two-atom system of uncharged Si and Ba in free space, μ < 0 if Ba is δ−, lowest-energy electronic solution found by scalar-relativistic r²SCAN => net electric dipole at a pair distance of 0.6 Å 2.56 D, net electric dipole at a pair distance of 0.7 Å 3.13 D, net electric dipole at a pair distance of 0.8 Å 4.65 D, net electric dipole at a pair distance of 0.9 Å 5.30 D, net electric dipole at a pair distance of 1 Å 4.99 D, net electric dipole at a pair distance of 1.1 Å 3.62 D
bare NiAl(110), surface Al atom (bonded to 6 Ni and 2 Al, and to O of the adsorbate; 0.2 Å above the adsorbate-free surface's top heavy atom) beside intact adsorbed AlMe2(OiPr), coverage 1.08 per nm² by r²SCAN ΔSCF on r²SCAN+rVV10 geometries (remark: its lab check passed, but had no case like this) => Al 2p3/2 chemical shift referenced to the substrate's own Al 2p3/2 line 0.34 eV, Al 2p3/2 XPS shift due to initial-state effects, measured from the substrate's own peak 0.31 eV, relaxation contribution to the Al 2p3/2 chemical shift with respect to the substrate peak 0.03 eV
ZnInGaO4 (R3m), Cd on Ga's site by DFT-HSE06 => r_min(Cd–O), charge state q = 0 2.08 Å, off-centre displacement of the Cd atom at charge 0 0.01 Å, r_min(Cd–O), charge state q = -1 2.14 Å, off-centre displacement of the Cd atom at charge -1 0.05 Å
a shorted capacitor of tetragonal (P4mm) BaTiO3 (001) between Al(001) electrodes, 17 cation planes thick, ending in BaO, fcc Al strained to fit the film, abrupt single-domain model by PBEsol with a finer k-mesh on r²SCAN+rVV10 geometries (remark: the same calculation in r2SCAN+rVV10 missed its lab check; an electrode reconstructed; sensitive to spin; carriers spilled into the film in r2SCAN+rVV10, so barriers and fields reflect a pinned band edge, not the interface; rough, as the potential in the film isn't linear; includes any change in the interface's bonding) => electron barrier change ΔΦn upon polarization switching (away from the electrode minus toward it) 0.04 eV
gas-phase reaction GeH3Me → GeH3 + Me by a collision-limit estimate on CCSD(T)//PBE0-D3(BJ) (remark: not checked against measurements) => log10(k∞,max/s⁻¹) at 200 °C -18.0, log10(k∞,max/s⁻¹) at 300 °C -11.7, log10(k∞,max/s⁻¹) at 400 °C -7.2
a-In–Ga–Zn–O with cation ratio In:Ga:Zn = 3:1:1, O atom (bonded to 1 In and 3 Zn; 2.96 Å from the defect) at an O vacancy holding one H (charge -1; as H on metal; the missing O was bonded to 2 In and 2 Zn; nearest metals Zn at 2.0 Å, In at 2.3 Å, In at 2.4 Å, Ga at 2.5 Å and Zn at 2.6 Å) by HSE06 on r²SCAN geometries (remark: such values missed their lab check; a learned potential made the glass; it may ionize in a larger cell; metals trap two of the electrons, and in HSE06 such forms are almost never as stable as charge +1) => ¹⁷O C_Q 2.74 MHz
the aqueous cleavage of the Si-Si bond of Si(SiH3)(OH)F-SiH3 (a cluster model of silicon) by HF, 3 further explicit waters, etchant at 1 mol/L, associative path by LC-ωPBE-D3(BJ)/SMD//B3LYP-D4 (remark: this method missed its lab check) => ΔG of the reactant complex vs. separated reactants (25 °C) 17.7 kJ/mol, ΔG(separated reactants → TS1) for Si-F formation with 2 H transfers at 25 °C 32.5 kJ/mol, Gibbs free energy of the first intermediate (adduct) relative to the separated reactants at 25 °C 25.7 kJ/mol, free energy of the second transition state (Si–Si bond breaking) with respect to the isolated reactants at 25 °C 90.6 kJ/mol, second-intermediate free energy referenced to the free reactants (bond broken, entering group bonded to the centre, 25 °C) 75.9 kJ/mol, free energy of the product complex with respect to the isolated reactants at 25 °C -96.1 kJ/mol
rupture of the Si–O bond of Si(OH)3-OB(OH)2 (a molecular model of borosilicate glass) by the HF2⁻ anion in water, extra explicit waters: 3, etchant: 1 M, mechanism: associative, path: alternative to the lowest found by LC-ωPBE-D3(BJ)/SMD//B3LYP-D4 (remark: this method missed its lab check) => Δ‡G at 25 °C (greatest increase from the reactants or any preceding local minimum) 41.5 kJ/mol
a-HfO2 (6.7 OH/nm²), surface Hf atom (bonded to 7 O, and to O of the adsorbate; 3.7 Å below the adsorbate-free surface's top heavy atom) beside reacted HCOOH (split into CHO2 (on Hf) and H (on O)), θ = 0.84 nm⁻² by HSE06 ΔSCF on r²SCAN+rVV10 geometries (remark: its lab check passed, but had no case like this; one small patch, and a learned potential made the glass; its calibration, in a metal, may not carry over; other products may be lower; less sure for a transition metal in a compound) => Hf 4f7/2 XPS binding energy referred to the vacuum level of the surface before adsorption and calibrated to a single measured peak 20.95 eV
amorphous SiO2 with 4.1 OH per nm², etch step (*O)2SiF2 + CHF3(g) → (*O)SiF3 + *OCHF2 (CHF3 breaking the Si-O back bond; once the site has reacted with 1 HF), at the Si that starts bonded to F at 1.57, F at 1.58, O at 1.60 and O at 1.61 Å, whose 1.61 Å bond breaks, 1.45 nm² cell by HSE06-D3(BJ)//r²SCAN+rVV10 (remark: not checked against measurements; one patch of a glass that a learned potential made; one site of one small amorphous model; the surface is metastable, as it has a lower form) => ΔE_ads prior to reaction (< 0 when bound) -0.33 eV, reaction energy ΔEr (product relative to isolated reactants) -0.27 eV, reaction energy at the most favourable site found (product relative to separated reactants) -0.48 eV
interfacial F in the Cu(111)/N-TiN(111) coincidence interface (N-terminated TiN), energetically preferred interstitial site, solute coverage of one atom per 0.66 nm², surface unit cells matched 4:3, relative rotation 30°, -2.4% and -2.4% strain on TiN by DFT-r2SCAN (remark: not checked against measurements; an idealized interface, with no sites tried inside the TiN) => segregation energy from substitutional solution in bulk copper (negative when the solute is bound) 0.44 eV
H adatom on Rh(111) already carrying 4.0 I atoms/nm², A = 1.01 nm² by RPBE//rev-vdW-DF2 (remark: the same calculation in rev-vdW-DF2 missed its lab check on clean surfaces) => ΔEf (vs. H2(g)) -0.22 eV, adsorption energy difference from the bare surface (positive if weaker) 0.15 eV
SiO2/4H-SiC (polar faces), Si atom (bonded to 1 O at 1.62 Å and 3 C at 1.89 to 1.90 Å; 0.7 Å into the 4H-SiC from the interface at the Si face (0001) of 4H-SiC) in a stack by HSE06 ΔSCF (remark: atoms' shifts narrowly missed their lab check; one small model of the interface; the frozen core made Si's shifts 12% too large in test molecules) => Si 2p CLS vs. mean BE inside 4H-SiC 0.64 eV
Zr-site Mo in free-standing 1T-ZrSe2 single layer by dielectric-dependent range-separated hybrid r²SCAN => thermodynamically stable charge state with the Fermi level at mid-gap -1 e, largest stable q (signed) 1 e, stable charge state, min. -1 e
interstitial F at the (011) twin boundary in C54 TiSi2, one solute atom per 1.13 nm², Miller indices for the setting with short a, intermediate b and long c by RPBE (remark: not checked against measurements) => E_seg,min (bulk interstitial reference in TiSi2, negative = bound) -1.12 eV
organosilicate glass (SiCOH) with two methyl groups to three Si (modelled as Si27C18O45H54), reaction Si-O + HBr → Si-Br + H-O of one molecule with one Si-O bond, at one 1.65 Å bond picked for a low transition state, with the attacked Si bonded to 3 O and 1 C, and the leaving O to 2 Si at an angle of 127° to the bond, with the molecule beside it, before it reacts by r²SCAN+rVV10 (remark: the glass is a bond-switching model) => distance between the attacked Si and the leaving O 1.67 Å, d(Si–Br) between the attacked atom and the Br from the molecule 3.67 Å, distance of the transferred hydrogen atom from the molecule's bromine atom 1.46 Å, distance of the transferred hydrogen atom from the leaving oxygen atom 1.73 Å
the third transition state in the aqueous cleavage of the Ge-Ge bond of GeH2(GeH3)-GeH3 (a cluster model of germanium) by HF2⁻ with NH4⁺, 3 further explicit waters, etchant at 1 mol/L, its parts already together, direct path with no adduct; at this point: H transfer by ωB97M-V/SMD//B3LYP-D4 => IAO-derived charge of the germanium center 0.76 e, leaving Ge atom charge (IAO) -0.22 e
amorphous gallium zinc oxide with an atomic Ga:Zn ratio of 1:2, O atom (bonded to 2 Ga and 1 Zn; to 2 Ga and 2 Zn without the defect; 2.45 Å from the defect) at an O vacancy holding one H (charge +1; as H on metal; the missing O was bonded to 1 Ga and 3 Zn; nearest metals Ga at 1.8 Å, Zn at 1.9 Å, Zn at 2.4 Å, Zn at 3.0 Å and Zn at 3.2 Å) by LAK on r²SCAN geometries (remark: such values missed their lab check; a learned potential made the glass) => ¹⁷O C_Q 5.11 MHz
anatase (titanium dioxide), magnesium-vacancy pair (Mg_Ti–V_O), most stable geometry for each charge state by DFT-HSE06 (remark: not checked against measurements) => Ω_rel at q = 0 5.0 Å3, slope of the defect formation energy versus biaxial strain in the (001) plane (tensile positive) for charge state 0 -60 meV/%, strain derivative of the defect formation energy for uniaxial stress along [100] (tensile strain positive), charge state 0, minimum over defect orientations -64 meV/%, rate of change of the formation energy with uniaxial-stress tensile strain along [100], q = 0, highest value over orientations 17 meV/%
C (carbon) (Fd-3m), substitutional gallium impurity (Ga_C), N_defect = 1e20 cm^-3, charge state -1, free-carrier scattering omitted by r²SCAN + T-matrix and Boltzmann transport (remark: this method missed its lab check on dopants that give free carriers) => mean inverse phonon lifetime at 4 THz from defect-induced force-constant changes alone 0.094 ns⁻¹, mean inverse phonon lifetime at 6 THz from defect-induced force-constant changes alone 0.50 ns⁻¹, mean inverse phonon lifetime at 8 THz from defect-induced force-constant changes alone 1.7 ns⁻¹, mean inverse phonon lifetime at 12 THz from defect-induced force-constant changes alone 14 ns⁻¹, mean inverse phonon lifetime at 16 THz from defect-induced force-constant changes alone 110 ns⁻¹, mean inverse phonon lifetime at 24 THz from defect-induced force-constant changes alone 81 ns⁻¹
transition state of the gas-phase abstraction Pt(acac)2 + H → Pt(CH3C(O)CHC(CH2)O)(acac) + H2, doublet path; acac: acetylacetonate by ωB97X-D3(BJ) => imaginary frequency ν‡ (absolute value) 1495 cm-1, Hirshfeld fragment charge (first reactant) 0.01 e, net spin population (α − β) on the first reactant moiety 0.55
gas-phase dissociative ionization e⁻ + GeMe2(tBu) → GeMe2 + tBu⁺ + 2 e⁻ by r²SCAN-D4//ωB97X-D3(BJ) (remark: not checked against measurements; a structure keeps a stray imaginary mode) => thermochemical reaction threshold ΔE(0 K) 8.41 eV
gas-phase dissociative electron attachment e⁻ + ZnMe(NSi2H6) → Zn(NSi2H6)⁻ + CH3 by B2GP-PLYP-D3(BJ)//ωB97X-D3(BJ) (remark: not checked against measurements) => thermochemical reaction threshold ΔE(0 K) 1.14 eV
gaseous ZrMeCl⁺, cation of: chloro(methyl)zirconium by ωB97M-V//ωB97X-D3(BJ) => multiplicity of the electronic ground state 2
rutile germanium dioxide, hydrogen-on-oxygen substitution (H_O) by DD-RSH-CAM (remark: a lower state may be missing; a charge may not be stable; the host's gap may be too wide; this method missed its lab check) => (+/-) CTL above the VBM 5.21 eV, (+/-) CTL below the CBM 0.02 eV
tetragonal HfO2:Si (P42/nmc, Si at 6.25% of cations), polar-phase (001) in-plane lattice, ε∥ = -2%, this phase in its lowest-energy epitaxial orientation, single quasirandom Hf30Si2O64 supercell by DFT-r2SCAN (remark: not checked against measurements; the tetragonal cell is distorted, and is tetragonal only on average) => direction-averaged optical permittivity 4.57
bare (0001)-oriented cobalt surface, ordered monolayer of the sulfonic acid C4H10O3S (R-SO3H → RSO3* + ½ H2, R = butyl), 4.76 molecules/nm², 1 per cell by r²SCAN+rVV10 on rev-vdW-DF2 geometries (remark: this kind of calculation missed its lab check; such changes were mostly too negative) => work function change upon coating -0.78 eV
the aqueous conversion of [Cu(C2O4)(H2O)4] (octahedral, doublet, ligand bound by 2 carboxyl O) to [Cu(C2O4)(H2O)3] (square pyramidal, doublet, ligand bound by 2 carboxyl O), balanced by liquid water; ligand, in any protonation state: oxalate by PBE0-D3(BJ)/SMD//B3LYP-D4 with no outer waters (remark: not checked against measurements) => standard Gibbs free energy change at 25 °C -6.5 kJ/mol
Zr(NMe2)4 adsorbed on Si(110), with one H on each top Si atom, coverage 0.80 per nm², intact by rev-vdW-DF2//r²SCAN+rVV10 (remark: not checked against measurements) => E_ads (negative for stable adsorption) -0.57 eV
splitting of the silicon–oxygen bond in Si(OH)F2-OH by the joint action of HF and the H3O⁺ cation in water, 3 more waters included explicitly, 1 mol dm⁻³ etchant with its components already associated, proceeds associatively by ωB97M-V/SMD//B3LYP-D4 (remark: this method missed its lab check) => ΔG‡ component at 25 °C from the electronic energy in vacuum 1.1 kJ/mol, implicit-solvent correction to the activation free energy at 25 °C -22.7 kJ/mol, ZPE contribution to ΔG‡ at 25 °C 13.7 kJ/mol, thermal contribution to the activation enthalpy (excluding zero-point energy) at 25 °C -1.3 kJ/mol, −TΔS contribution to ΔG‡ at 25 °C 54.9 kJ/mol
0.5 ML O(3-fold hollow)/Mo(110)-(2×1), C atom (bonded to H and 2 C, and to 2 Mo of the surface) of intact adsorbed (benzene)(1,3-cyclohexadiene)ruthenium, θ = 0.89 nm⁻² by PBEsol ΔSCF on r²SCAN+rVV10 geometries (remark: its lab check passed, but had no case like this; partly dissociated, with a bond stretched by over 18%; at best metastable, as a reacted form is lower) => C 1s binding energy (referenced to the Fermi level, calibrated to one measured line) 284.23 eV
C at the Σ7 (111) twist grain boundary in fcc Cu, areal solute density 0.86 atoms/nm² by DFT-r2SCAN (remark: this method missed its lab check) => segregation energy at the most stable site, relative to the most stable site in bulk Cu (negative = bound) -0.58 eV